Within rev-vdW-DF2, Bi3SbS8 (Cm) is found to have an excess enthalpy over a mechanical mixture of C2/m BiS2 and C2/m SbS2 of 2.426 meV per atom.
BiSbS4 (Cm, monoclinic) was studied in OFR2 (remark: doubtful: it includes the strain energy of another functional's geometry), where its excess enthalpy over a mechanical mixture of C2/m BiS2 and C2/m SbS2 equals 3.716 meV per atom.